Calculated properties

SevenNet-0 (machine-learned potential) run on Mn₄GaAlC₂ (P-6m2, hexagonal) finished: enthalpy of formation = -0.18 eV atom⁻¹
PBE+D3(BJ) run on Pb₂ZrGeO₆ (Amm2, orthorhombic), Amm2 ordering, 50% unlike pairs finished: enthalpy of formation = -1.97 eV atom⁻¹
SevenNet-0 (machine-learned potential) run on BaMgF₄ (barium magnesium tetrafluoride) (R-3m, rhombohedral) finished: enthalpy of formation = -3.45 eV atom⁻¹
MACE-MPA-0 (machine-learned potential) run on LaAlO₃ (lanthanum aluminum oxide) (R3m, rhombohedral) finished: enthalpy of formation = -3.18 eV atom⁻¹ [measured: LaAlO3 (perovskite, R-3c): formation enthalpy = -1801.6 kJ/mol (298 K)]